First-principles data

Compound, Symmetry, System, Theory, Remark, ΔH_f [eV per atom], measured
TiMo₆, "Fmmm, orthorhombic", -, PET-OMat-S (machine-learned potential), -, -0.04, -
SrScCuSeTe₂, "Cmcm, orthorhombic", -, r2SCAN-L, doubtful: it includes the strain energy of another functional's geometry, -1.36, -
RuNi₈, "I4/mmm, tetragonal", -, MACE-MPA-0 (machine-learned potential), -, 0.04, -
BaScAgS₂Se, "Cmcm, orthorhombic", -, r2SCAN meta-GGA, -, -1.71, -
SbAs₂Se₆, "C2/c, monoclinic", -, HSE06 hybrid DFT, doubtful: it includes the strain energy of another functional's geometry, 0.02, -
Pb₄Cd₃SeTe₆, "C2/m, monoclinic", -, r2SCAN meta-GGA, doubtful: it includes the strain energy of another functional's geometry, -0.47, -
CuAlSeS, "Cc, monoclinic", -, PBEsol+D3(BJ), doubtful: it includes the strain energy of another functional's geometry, -0.68, -
LaPtAl, "Pnma, orthorhombic", -, MS-PBEl, doubtful: it includes the strain energy of another functional's geometry, -1.09, -
Pd₅AgSn₃, "P6₃/mcm, hexagonal", -, MACE-MPA-0 (machine-learned potential), -, -0.45, -
Sr₄SiGeO₈, "Pc, monoclinic", -, MS0, doubtful: it includes the strain energy of another functional's geometry, -2.96, -
Hf₃Al₂, "P4₂/mnm, tetragonal", -, r2SCAN+SOC, doubtful: it includes the strain energy of another functional's geometry, -0.38, -
Li2BeSiSe4, I-4, -, r2SCAN meta-GGA, -, -1.00, -
SrNiSi, "P2₁3, cubic", -, r2SCAN meta-GGA, -, -0.55, -
PtBrCl₂, "C2/c, monoclinic", -, mBEEF, doubtful: it includes the strain energy of another functional's geometry, -0.46, -
TiCo₂Pt, "P4/mmm, tetragonal", -, WC, doubtful: it includes the strain energy of another functional's geometry, -0.53, -
Nb2WGe6, C222, -, PET-OMAD-S (machine-learned potential), -, -0.30, -
ZrReSe4, C2/m, -, rVV10, -, -0.68, -
Mg₂CdTe₃, "Cc, monoclinic", -, r2SCAN meta-GGA, -, -0.89, -
Cs₃As, "P6₃cm, hexagonal", -, HSE06 hybrid DFT, doubtful: it includes the strain energy of another functional's geometry, -0.30, -
ZrTa₂WC₄, "I4̄m2, tetragonal", -, r2SCAN+SOC, doubtful: it includes the strain energy of another functional's geometry, -0.57, -
WO₂Cl₂, "Cc, monoclinic", -, DFT-LDA, doubtful: it includes the strain energy of another functional's geometry, -1.84, WO2Cl2 (phase not stated): formation enthalpy = -791 kJ/mol (single crystal)
CaCu2Si, R-3m, -, DFT-LDA, doubtful: it includes the strain energy of another functional's geometry, -0.33, -
Pb₄Cd₃Te₃Se₄, "Cm, monoclinic", -, MS-B86bl, doubtful: it includes the strain energy of another functional's geometry, -0.37, -
TaMoS₂Se₂, "P2/m, monoclinic", "freestanding sheet, 1 layer", DFT-LDA, doubtful: it includes the strain energy of another functional's geometry, -0.89, -
Zr₃C₂O, "C2/m, monoclinic", -, SevenNet-0 (machine-learned potential), -, -1.52, -
InHBr, "C2/m, monoclinic", -, r2SCAN meta-GGA, -, -0.53, -
ZnCdW2Se8, P2, -, PET-OMat-S (machine-learned potential), -, -0.17, -
Sr₆NiPt, "P312, trigonal", -, SevenNet-l3i5 (machine-learned potential), -, -0.27, -
Ca2Ag2AlGa5, Amm2, -, DFT (PBEsol), -, -0.35, -
BaSr₃Sn₂O₈, "Amm2, orthorhombic", -, PBEsol+D3, doubtful: it includes the strain energy of another functional's geometry, -2.67, -
Ir7NiSn2Ge2, Cm, -, N12, doubtful: it includes the strain energy of another functional's geometry, -0.19, -
AuSn₄Sb₃, "Pmn2₁, orthorhombic", -, DFT (PBEsol), -, 0.05, -